Calculated properties

Q: What does DD-r²SCAN give for Zr on Ga's site next to interstitial H in beta-Ga2O3 [C2/m] (in its lowest form at each charge) (remark: the pair may not be bound; not checked against measurements)?
A: The (2+/0) thermodynamic transition level above the valence band edge is 4.53 eV, the pressure coefficient of the (+2/0) transition level relative to the valence band maximum is 2 meV/GPa and the pressure coefficient of E_C − ε(+2/0) is 42 meV/GPa.

Task: estimate the r2SCAN result for N_C–V_C in 4H-SiC (hk configuration on the C sublattice, M = 0 μB (q = +1) and 1 μB (q = 0), metastable geometry in the 0 charge state) (remark: this method missed its lab check).
Answer: (1+/0) thermodynamic transition level above the valence band edge 1.74 eV and donor ionization energy (1+/0) 0.87 eV

Q: What does r²SCAN+rVV10 with spin–orbit coupling give for interstitial H inside the layer in free-standing monolayer 1T-HfSe2 (remark: a shallow level, mostly set by the cell's size; depends on the cell's size; the same atoms are lower as another defect; such values missed their lab check)?
A: The acceptor ionization energy (0/1-) is 0.16 eV, the (0/1-) thermodynamic transition level below the conduction band edge is 0.62 eV and the defect level ε(0/-1) with respect to the vacuum level is -5.55 eV.

Q: What does DD-r²SCAN give for Cd_Ga–S_N in wurtzite GaN [P6_3mc] (lowest formation energy configuration for each q) (remark: not checked against measurements)?
A: The (1+/0) thermodynamic transition level above the valence band edge is 0.34 eV, the pressure coefficient of the (+1/0) transition level relative to the valence band maximum is -3 meV/GPa and the pressure coefficient of E_C − ε(+1/0) is 41 meV/GPa.

Task: estimate the HSE06 result for the Ta_i defect in alpha-Al2O3 (total spin moment of 1 μB in the +4 charge state and 0 μB in the +3 charge state) (remark: the same atoms are lower as another defect; an unsure charge correction).
Answer: (4+/3+) thermodynamic transition level above the valence band edge 3.65 eV and (4+/3+) thermodynamic transition level below the conduction band edge 4.47 eV

Task: estimate the HISS result for F on O's site next to interstitial H in HfZrO4 [Pc] (on the O site with 1 Hf + 2 Zr neighbours at a mean 2.11 Å, net spin 0 μB at charge +2 and 1 μB at charge +1) (remark: one charge is never the lowest (negative U); the pair isn't bound at some charges; this method missed its lab check).
Answer: (2+/1+) thermodynamic transition level above the valence band edge 5.81 eV and (2+/1+) thermodynamic transition level below the conduction band edge 0.69 eV

Task: estimate the DD-RSH-CAM result for the Cr_Zn defect in zincblende ZnS (remark: less sure for a partly filled d or f shell; this method missed its lab check).
Answer: (1+/0) thermodynamic transition level above the valence band edge 0.99 eV, donor ionization energy (1+/0) 3.10 eV, acceptor ionization energy (0/1-) 3.46 eV and (0/1-) thermodynamic transition level below the conduction band edge 0.63 eV
In experiments on ZnS (phase not stated), the defect level above the valence band is 1.74 eV (for Cr, donor (0/+), substitutional on cation site), the defect level above the valence band is 1 eV (for Cr, single donor (0/+)) and the defect level above the valence band is 2.78 eV (for Cr, single acceptor (0/-), optical value).

Q: What does HSE06 give for the Ar_i defect in cubic La2O3 [Ia-3] (remark: the carriers may be the host's own; a lower state may be missing; r2SCAN misplaces the host's 4f levels; a charge may not be stable; the host's gap may be too narrow; the guest may have taken a host atom's site; this method missed its lab check)?
A: The (2+/0) thermodynamic transition level above the valence band edge is 0.23 eV and the (2+/0) thermodynamic transition level below the conduction band edge is 4.72 eV.

Task: estimate the r2SCAN result for Y_Hf–H_i in monoclinic HfO2 (N↑ − N↓ equivalent to 1 μB at q = -1 and 0 μB at q = -2, higher-lying local minimum at q = -2) (remark: one charge is never the lowest (negative U); the pair isn't bound at some charges; one charge would lose its carrier to a band; this method missed its lab check).
Answer: (1-/2-) thermodynamic transition level above the valence band edge 4.88 eV and (1-/2-) thermodynamic transition level below the conduction band edge -0.30 eV

Q: What does r²SCAN+rVV10 with HSE06 band edges give for the Ru_i defect in rocksalt PbSe (remark: a lower state may be missing; spin-orbit coupling matters here, and is left out; less sure for a partly filled d or f shell; this method missed its lab check)?
A: The (1+/0) thermodynamic transition level above the valence band edge is 0.58 eV and the donor ionization energy (1+/0) is 0.14 eV.

Q: What does HSE06 on r²SCAN geometries give for an extra Sr atom in amorphous Si2N2O (mean over cells' lowest sites) (remark: not checked against measurements; a learned potential made the glass; the guest binds to a flaw of the glass in some cells)?
A: The (2+/0) thermodynamic transition level above the valence band edge is 2.38 eV.

Q: What does r²SCAN with HSE06 band edges give for Pt on Pb's site in Pb2ZrTiO6 [R3m] (on the 3a site with 9 O neighbours at a mean 2.77 Å) (remark: spin-orbit coupling matters here, and is left out; less sure for a partly filled d or f shell; the host's gap is unsure)?
A: The (2+/0) thermodynamic transition level above the valence band edge is 0.80 eV and the (2+/0) thermodynamic transition level below the conduction band edge is 3.08 eV.